Calculated properties

According to OFR2, Ga6Ni4La [P-6m2, No. 187] has a D(E) averaged from about 0.4 eV below to about 0.4 eV above EF of 0.420 states/eV per atom.
According to r2SCAN+SOC, a P-for-Te substitution (PTe) (4-fold site) in PdTe4 [Pmna, No. 53] (1 in 32) has a D(E) averaged from about 0.4 eV below to about 0.4 eV above EF of 0.480 states/eV per atom.